First-principles data

| formula | symmetry | system | method | remark | result | measured |
|---|---|---|---|---|---|---|
| MgO | Fm-3m | - | DFT (PBE) | - | highest zone-centre vibration of the computed cell 534.1 cm⁻¹ | - |
| 1T-PtSSe | - | two-dimensional crystal, 2-layer slab | DFT (PBEsol) | doubtful | electron affinity 5.21 eV | - |
| (1 1 0)-oriented ordered Ta0.25Nb0.75 surface | #225 | 6.9 Å thick film | DFT (PBE) | - | work function 4.82 eV | - |
| Mg4AsBrCl4 | #38 | - | DFT (r2SCAN) | doubtful | hole mass (harmonic mean over directions) 5.517 m_e | - |
| (0 1 0)-oriented ordered PdGe0.5Si0.5 surface | #26 | 12.3 Å thick film | DFT (PBEsol) | - | calculated band gap 0.00 eV | - |
| Co3In2S2 | R-3m | neutral H interstitial, 28-atom cell | DFT (PBE) | doubtful | density of states within about 0.4 eV of the Fermi level 0.636 states/eV per atom | - |
| Ti2CN | R-3m | (11-20) surface, 9.1 Å film | vdW-DF2 | - | calculated band gap 0.00 eV | - |
| CsTlBi2O4 | #5 | - | DFT (LDA) | doubtful: it relaxed to a cell whose proportions differ from the given one's by over 8% | volume 22.0 Å³ per atom | - |
| (0 0 1)-oriented K2NiF4-type Sr2CrO4 surface | - | 6.3 Å thick film | DFT (PBEsol) | - | surface energy 0.66 J/m² | - |
| Sn2GeS2Se4 | - | As at the Se position (site 1 of 4) in a sheet, As doping level: 8.33% | DFT (PBEsol) | doubtful | work function 5.01 eV | - |
| (1 1 0)-oriented NbC surface | #216 | 10.2 Å thick film | MACE-MPA-0 (machine-learned potential) | - | surface energy 1.78 J/m² | NbC (Fm-3m): mean surface energy = 2.35 J/m² |
| (11-20)-oriented PbSnTe2 surface | #166 | 9.0 Å thick film | WC | - | electron affinity 3.79 eV | - |
| Zn2SSe | R3m | - | DFT (r2SCAN) | - | calculated widest gap near the Fermi level 2.045 eV; calculated gap between filled and empty levels 2.045 eV | - |
| ordered Cd0.5Hg0.5Te | #160 | neutral Te vacancy (next to 3 Cd and 1 Hg), 32 atoms per supercell | DFT (PBEsol) | - | mean outward shift of the defect site's first shell of neighbours -0.271 Å; largest shift of a host atom 2.285 Å | - |
| (1 0 0)-oriented TiSi surface | #65 | 10.9 Å thick film | DFT (PBE) | doubtful: the k-mesh, or the interpolation on it, may be too coarse | density of states within about 0.2 eV of the Fermi level 0.674 states/eV per atom | - |
| C | - | substitutional B impurity in a sheet, 1 of 54 replaced | r2SCAN+D3(BJ) | doubtful | work function 4.74 eV | - |
| zincblende ZnS | - | Sb at the S position, 1 of 16 replaced | WC | - | calculated widest gap near the Fermi level 1.664 eV; calculated gap between filled and empty levels 0.000 eV | undoped ZnS (β, F-43m): band gap = 3.54 eV (300 K) |
| Mg4STe3 | P3m1 | As substituting for Te (site 3 of 3), 1 in 12 | DFT (PBE) | doubtful: the moment doesn't fit the electron count, so bands are partly filled on this k-mesh | net spin moment of the cell 0.772 μB; largest spin moment on one atom 0.205 μB | - |
| CoNiSi4 | C2/m | (100) surface, 12.3 Å film | WC | - | density of states within about 0.2 eV of the Fermi level 0.262 states/eV per atom | - |
| (1 1 0)-oriented ordered Zr0.5Ti0.5Si2 surface | #22 | 8.5 Å thick film | DFT (LDA) | - | density of states within about 0.2 eV of the Fermi level 0.619 states/eV per atom | - |
| InAl4P3As2 | R3m | (11-20) surface, 8.0 Å film | PBE+D3(BJ) | doubtful: it includes the strain energy of another functional's geometry | surface energy 0.99 J/m² | - |
| Cd3Zn2S4Se | #8 | neutral S vacancy (site 2 of 4), 30 atoms per supercell | HSE06@PBE | - | calculated widest gap near the Fermi level 1.629 eV; calculated gap between filled and empty levels 1.629 eV | - |
| TiVGeSi3 | #5 | - | DFT (PBE) | - | volume 13.9 Å³ per atom | - |
| In3Ga3Se4Te2 | #8 | two-dimensional crystal, 1 monolayer | PBE+D3(BJ) | - | mean distance to the nearest neighbour 2.560 Å; height between the outermost atoms 5.555 Å; lattice constant a 3.995 Å; lattice constant b 20.66 Å | - |
| GeSb2Te4 | #160 | two-dimensional crystal, 1 monolayer | DFT (LDA) | - | formation energy -0.05 eV per atom | - |
| 2H-TaS2 | #194 | neutral Ta vacancy, 24 atoms per supercell | PBE+D3(BJ) | doubtful | density of states within about 0.4 eV of the Fermi level 0.594 states/eV per atom | - |
| AlGaV2Se8 | C2 | - | DFT (PBEsol) | - | formation energy -0.45 eV per atom | - |
| GeSb2SeTe3 | R3m | sheet, 1 layer | rev-vdW-DF2 | doubtful | ionization potential 5.37 eV | - |
| (0001)-oriented Cu2HfP2 surface | #164 | 18.2 Å thick film | DFT (PBE) | doubtful: it includes the strain energy of another functional's geometry | surface energy 0.62 J/m² | - |
| (11-20)-oriented ZnGeN2 surface | #156 | 9.5 Å thick film | SevenNet-l3i5 (machine-learned potential) | - | surface energy 1.01 J/m² | - |
| (1 1 0)-oriented zincblende InSb surface | #216 | 6.9 Å thick film | DFT (LDA) | doubtful: it includes the strain energy of another functional's geometry | surface energy 0.57 J/m² | - |
| Mn2STe | R3m | (11-20) surface, 6.3 Å film | DFT (PBEsol) | doubtful: it includes the strain energy of another functional's geometry | surface energy 0.45 J/m² | - |